* monoclinic V4SeS3Te4 in Cm, No. 8: r²SCAN+D3(BJ) volume per atom 21.9 Å³/atom
* wurtzite zinc(II) selenide, -0.75% uniaxial strain along [1-100]: GLLB-SC me* 0.12 m₀ [observed: unstrained ZnSe (zincblende, F-43m): electron mass 0.145 m_e (300 K)]